Simulation summary

Ge4Se3S in P-1, Sn on Se's site, an ordered alloy, on the 2i site with 3 Ge neighbours at a mean 2.57 Å, with the pure elements as reservoirs / HSE06 (remark: not checked against measurements) / E_form (EF at midgap) 2.23 eV / favoured charge state with the Fermi energy at the middle of the band gap 0.00 e / defect formation energy of the +4 charge state for EF at the valence band edge 0.96 eV / defect formation energy of the +2 charge state for EF at the valence band edge 1.57 eV / defect formation energy of the 0 charge state for EF at the valence band edge 2.23 eV
cubic ordered Mg₀.₁₂₅Zn₀.₈₇₅Se in F4̄3m, Clᵢ defect, ordered compound, μi set to the pure elements / HSE06 (remark: a lower state may be missing; not checked against measurements) / E_form (EF at midgap) 1.48 eV / favoured charge state with the Fermi energy at the middle of the band gap 1 e / defect formation energy of the +1 charge state for EF at the valence band edge 0.23 eV / defect formation energy of the -1 charge state for EF at the valence band edge 3.03 eV
BN in F-43m, Br on N's site, with the pure elements as reservoirs / HSE06 (remark: not checked against measurements) / E_form (EF at midgap) 12.26 eV / favoured charge state with the Fermi energy at the middle of the band gap 2 e / defect formation energy of the +2 charge state for EF at the valence band edge 6.47 eV / defect formation energy of the +1 charge state for EF at the valence band edge 11.02 eV / defect formation energy of the 0 charge state for EF at the valence band edge 16.02 eV / defect formation energy of the -1 charge state for EF at the valence band edge 21.68 eV
monoclinic BiSbTe₃ in P2/m, Ir_Sb defect, ordered compound, μi set to the pure elements / rev-vdW-DF2 with HSE06 band edges (remark: an unsure finite-size correction; not checked against measurements) / E_form (EF at midgap) 0.62 eV / favoured charge state with the Fermi energy at the middle of the band gap 0.00 e
tetragonal ordered In₀.₅Al₀.₅P in P4̄m2, Si_In defect, using elemental reference phases for the atomic chemical potentials / r2SCAN with HSE06 band edges (remark: not checked against measurements) / E_form (EF at midgap) 0.62 eV / favoured charge state with the Fermi energy at the middle of the band gap 1 e
aluminum antimonide, Re_Al defect, using elemental reference phases for the atomic chemical potentials / rev-vdW-DF2 with HSE06 band edges (remark: not checked against measurements) / E_form (EF at midgap) 3.96 eV / favoured charge state with the Fermi energy at the middle of the band gap 0.00 e
YAG garnet, Arᵢ defect, using elemental reference phases for the atomic chemical potentials / rev-vdW-DF2 with HSE06 band edges (remark: a lower state may be missing; not checked against measurements) / E_form (EF at midgap) 8.11 eV / favoured charge state with the Fermi energy at the middle of the band gap 0.00 e
Mg3CdTe4 in P-43m, Li on Cd's site, an ordered alloy, with the pure elements as reservoirs / r2SCAN+rVV10 with HSE06 band edges (remark: not checked against measurements) / E_form (EF at midgap) -0.51 eV / favoured charge state with the Fermi energy at the middle of the band gap -1 e